According to r²SCAN+rVV10, a capacitor stack at 0 V (film: wurtzite Al0.86Sc0.14N (0001), both electrodes: N-terminated WN (0001)) (8 cation planes thick, ordered alloy with zigzag chains of the rarer cation, NiAs-type WN strained to fit the film, abrupt single-domain model, planes numbered from the interface P points away from) (remark: not checked against measurements; an electrode reconstructed) has an out-of-plane polar cation-anion offset in cation plane 7 of 0.56 Å and an out-of-plane polar cation-anion offset in cation plane 8 of 0.61 Å.